Computed values

According to LAK on r2SCAN geometries, a Zn atom (bonded to 4 O at 1.98 to 2.03 Å) in a-GaZnO (Ga:Zn = 5:1) (defect-free, quenched sample 3) (remark: such values missed their lab check; a learned potential made the glass) has a ⁶⁷Zn C_Q of 19.9 MHz.
At the RPBE//rev-vdW-DF2 level, RuCl4* on Al-precovered Ru(0001), 13.8 Al nm⁻² (1.02 nm² cell) (remark: the same calculation in rev-vdW-DF2 missed its lab check on clean surfaces; it may split as it lands) shows a change in adsorption energy relative to the clean surface (positive = weaker binding) of -0.27 eV.
At the r2SCAN+rVV10 level, a single Mn adatom on Mo(110) under 1.5% of biaxial tension (remark: not checked against measurements) shows a surface migration energy by the hopping mechanism, easiest direction of 0.271 eV.
At the r2SCAN ΔSCF on r2SCAN+rVV10 geometries level, an N atom (in C6H18N3Ti; bonded to 2 C and Ti; accepting an H bond from O; one of 3 alike) of the adsorbed product of the step O-H* + Ti(NMe2)4 → O-Ti(NMe2)3* + HNMe2 on Ge(100)-(2×1) with every dimer capped by one OH and one H, the OH groups aligned on one side of the row (coverage 0.78 per nm²) (remark: not checked against measurements; the product may have lower forms) shows a N 1s BE shift (ref. N bonded to 2 C and Ti in TDMAT gas) of -0.37 eV, an initial-state part of the N 1s shift (relative to N bonded to 2 C and Ti in gaseous Ti(NMe2)4) of 0.73 eV and a final-state (screening) part of the N 1s shift (relative to N bonded to 2 C and Ti in gaseous Ti(NMe2)4) of -1.10 eV.
According to LAK on r2SCAN geometries, an O atom (bonded to 1 In and 2 Ga at 1.87 to 2.11 Å) in a-InGaO (In:Ga = 1:2) (defect-free, quenched sample 7) (remark: such values missed their lab check; a learned potential made the glass) has a ¹⁷O quadrupole coupling C_Q (eQV_zz/h) of 4.77 MHz.
According to DFT (PBEsol), P diffusion along the coincidence interface of Cu(111) with Si-terminated 3C-SiC(111) (matched at 13:9 surface cells, rotated by 13.9°, SiC strained by -1.4% and -1.4%) (remark: the same calculation in r2SCAN missed its lab check; an idealized interface) has a P_Cu–V_Cu pair migration barrier along [-101] of 1.34 eV and a P_Cu–V_Cu pair migration barrier along [1-21] of 1.34 eV.
At the r2SCAN on HSE06 geometries level, the gallium–silicon complex (GaHf–SiHf) in ordered Hf0.5Zr0.5O2 (Pc) (polar orthorhombic phase, Hf and Zr in alternate (001) planes, charge 0, spin 1/2, about C1 symmetry, nucleus: Zr with 7 O at 2.01 to 2.39 Å, 2.39 Å from the atom with the most spin) (remark: a lower, rearranged state exists) shows a ⁹¹Zr quadrupole coupling constant CQ of -54.6 MHz and a ∫(ρ↑ − ρ↓) dV over the atom's Voronoi cell of -0.004 electrons.
At the RPBE-D3//r2SCAN+rVV10 level, Zr(NEtMe)4 adsorbed on chlorinated rutile TiO2(110), with 2.6 terminal Cl and 2.6 bridging Cl per nm² (coverage 0.44 per nm², intact) (remark: not checked against measurements; its spin isn't that in which it was relaxed; the gap nearly closes, so it's sensitive to the cell and method; depends on the slab's thickness) shows an adsorption energy E_ads (negative = exothermic) of -1.49 eV.